DFT results

Calculations on [Ti(OH)4(H2O)]⁻ in aqueous solution (trigonal bipyramidal, doublet) with ωB97M-V/SMD//B3LYP-D4 with no outer waters yield a HOMO energy of -6.659 eV, a LUMO energy (may be a diffuse state) of 0.716 eV, a continuum solvation energy of -351.7 kJ/mol and a dipole moment (about the center of mass) of 7.02 D.
Calculations on aqueous [CeF4(H2O)2]⁻ (distorted octahedral, doublet) with ωB97M-V/SMD//B3LYP-D4 with no outer waters yield a HOMO energy of -7.741 eV, a LUMO energy (may be a diffuse state) of 0.492 eV, a continuum solvation energy of -316.4 kJ/mol and a dipole moment (about the center of mass) of 9.04 D.
With ωB97M-V/SMD//B3LYP-D4 with no outer waters, we obtain for [Cd(C6H5N3)(H2O)5]²⁺(aq) (octahedral, singlet, ligand bound by 1 ring N, protonated at ring N; ligand, in any protonation state: benzotriazole) a HOMO energy of -9.333 eV, a LUMO energy (may be a diffuse state) of 0.187 eV, a continuum solvation energy of -792.9 kJ/mol and a dipole moment (about the center of mass) of 10.42 D.
Calculations on [Ga(C4H5O6)(H2O)5]²⁺(aq) (octahedral, singlet, ligand bound by 1 carboxyl O, protonated at alcohol O ×2 and carboxyl O; ligand, in any protonation state: L-tartrate) with ωB97M-V/SMD//B3LYP-D4 with no outer waters yield a HOMO energy of -10.507 eV, a LUMO energy (may be a diffuse state) of 0.224 eV, a continuum solvation energy of -1074.0 kJ/mol and a dipole moment (about the center of mass) of 32.34 D.